DFT results

| Crystal | Symmetry | Case | Functional | Remark | Formation energy per atom [eV atom⁻¹] | observed |
|---|---|---|---|---|---|---|
| CdGeBr4 | No. 12 | 2D slab, 1 layer thick | rev-vdW-DF2 | - | -0.89 | - |
| Ti4Ru2NiPtBi4 | I-4 | - | HSE06 | - | -0.52 | - |
| Pd4Sr3BaTe4 | No. 5 | - | MACE-MPA-0 (machine-learned potential) | - | -1.17 | - |
| Ni8Pt2FeMn5 | No. 2 | - | HSE06 | doubtful: it includes the strain energy of another functional's geometry | -0.22 | - |
| Ga2AuBa | No. 166 | - | PBEsol | - | -0.52 | - |
| GaCuRhTa | No. 216 | - | SevenNet-l3i5+D3(BJ) (machine-learned potential) | - | -0.36 | - |
| YF3 | P-3c1 | - | HSE06 | - | -4.30 | YF3 (Pnma): formation enthalpy = -1718.4 kJ/mol (298 K) |
| Fe2CaSiP | No. 107 | - | PBEsol | - | -0.76 | - |
| Zn3S2Te | No. 44 | - | r2SCAN | - | -0.81 | - |
| Sr2La2O5 | Cmce | - | vdW-DF-C09 | doubtful: it includes the strain energy of another functional's geometry | -3.39 | - |
| Ru3Zr2Hf | No. 164 | - | PET-MAD-S 1.6 (machine-learned potential) | - | -0.78 | - |
| SnGe3SSe3 | No. 6 | - | vdW-DF-cx | doubtful: it includes the strain energy of another functional's geometry | -0.32 | - |